Computed values

Q: What does r2SCAN+rVV10 give for C4H8Cl4NOP in P21/c?
A: The C 2p orbital occupancy per atom is 2.9, the occupied C 2p band centre relative to the VBM is -4.84 eV, the H 1s orbital occupancy per atom is 0.7, the occupied H 1s band centre relative to the VBM is -4.97 eV, the P 3p orbital occupancy per atom is 1.4 and the occupied P 3p band centre relative to the VBM is -5.54 eV.

Q: What does DFT (r2SCAN) give for TiFe2P2 in P-3m1?
A: The maximum spin moment within an atomic sphere is 1.90 μB.

Q: What does r2SCAN+U give for KCuFe(PO$_{4}$)$_{2}$ in P2$_{1}$/c?
A: The effective electron mass in the b direction is 15 m_0.

Q: What does DFT (r2SCAN) give for CaMn$_{2}$C$_{2}$ in Fddd?
A: The B$_{0}$ is 123 GPa.